Computed values

## Cu(111) (clean surface), reaction Ru(PhEt)(Et-chd) → Ru(PhEt)* + Et-chd* (Ru(PhEt)(Et-chd) = (1-ethyl-1,4-cyclohexadiene)(ethylbenzene)ruthenium) at a full inhibitor layer of aniline (bound by aniline → C6H6N* + ½ H2; 5.4 per nm²), surface cell area 1.48 nm²
r2SCAN+rVV10 results
remark: not checked against measurements; a surface atom is drawn up, over an unknown barrier; from a constrained structure, not a true saddle
apparent barrier (transition state vs. separated reactants): 3.33 eV
ETS − EIS, with the adsorbed state as initial state (IS): 4.01 eV
transition-state energy difference between the inhibited and uninhibited surfaces (inhibited − uninhibited, each at its best site): 3.60 eV

## bare W(110), reaction HfCp(NMe2)3 → C11H22HfN3* + H* (by C-H scission; HfCp(NMe2)3 = (cyclopentadienyl)tris(dimethylamido)hafnium) at a full inhibitor layer of (dimethylamino)dimethyl(octyl)silane (bound by SiMe2(nOct)(NMe2) → SiC11H26N* + CH3*; 1.3 per nm²), less one molecule per cell,, 1.48 nm² cell
rev-vdW-DF2//r2SCAN+rVV10 results
remark: not checked against measurements; the inhibitors move aside, over an unknown barrier
apparent barrier (transition state vs. separated reactants): -1.05 eV
ETS − EIS, with the adsorbed state as initial state (IS): 0.75 eV
transition-state energy difference between the inhibited and uninhibited surfaces (inhibited − uninhibited, each at its best site): 1.62 eV
energy change of reaction from isolated reactants to adsorbed products: -2.17 eV

## bare Mo(110), reaction MoF6 → MoF5* + F* at a full inhibitor layer of pyridine (bound by pyridine → C5H4N* + ½ H2; 4.6 per nm²), 1.54 nm² cell
r2SCAN+rVV10 results
remark: not checked against measurements; from a constrained structure, not a true saddle; the top may be a constrained point on the way into the layer
apparent barrier (transition state vs. separated reactants): -1.14 eV
transition-state energy difference between the inhibited and uninhibited surfaces (inhibited − uninhibited, each at its best site): 2.24 eV

## a-HfO2 with an OH site density of 6.7 sites/nm², reaction Hf(NMe2)4 → HfC8H24N4(H)* (in which the surface's O-H bond parts, with what it took from the surface in brackets; Hf(NMe2)4 = tetrakis(dimethylamido)hafnium) at a full inhibitor layer of octylphosphonic acid (bound by OctPO3H2 + OH* → PC8H17O3* + H* + H2O; 5.0 per nm²), less one molecule per cell,, surface cell area 1.19 nm²
rev-vdW-DF2//r2SCAN+rVV10 results
remark: not checked against measurements; from a constrained structure, not a true saddle; one patch of a glass that a learned potential made; the reference layer relaxed to a lower form
apparent barrier (transition state vs. separated reactants): 3.27 eV
ETS − EIS, with the adsorbed state as initial state (IS): 3.94 eV